Calculated properties

crystal, system, theory, remark, common logarithm of the desorption rate coefficient k_des in s⁻¹ at 200 °C, common logarithm of the desorption rate coefficient k_des in s⁻¹ at 300 °C, common logarithm of the desorption rate coefficient k_des in s⁻¹ at 400 °C
Hacac adsorbed on Mo(111), Hacac: acetylacetone (enol), detailed balance with unit sticking on optB88-vdW//rev-vdW-DF2, the same calculation in rev-vdW-DF2 missed its lab check on binding energies, -7.7, -3.0, 0.3